Computed values

Na$_3$H$_2$F (space group P-3m1, no. 164) was studied in PET-MAD-S 1.6 (machine-learned potential), where its lowest optical phonon frequency at Γ (imaginary shown as negative) equals 109.8 cm-1.
TiSnSe$_4$ (titanium tin selenide) (space group C2/m, no. 12) was studied in HSEsol+SOC, where its density of states N(E) averaged over approximately E$_F$ ± 0.2 eV equals 0.229 states/eV per atom.
SrCr$_2$C$_2$ (strontium chromium carbide) (space group I4/mmm, no. 139) ((001) biaxial strain, ε = +1%) was studied in GGA-PBEsol, where its total magnetic moment per atom equals 0.00 μB/atom.
TaSrNO$_2$ (space group I4cm, no. 108) was studied in PET-OMAD-S (machine-learned potential), where its arithmetic mean of the Voigt and Reuss shear moduli equals 102.0 GPa, its polycrystalline Young's modulus (Hill) equals 248.5 GPa, its C$_{11}$ equals 287.2 GPa, its C$_{12}$ equals 93.70 GPa, its C$_{13}$ equals 90.50 GPa and its C$_{33}$ equals 213.8 GPa.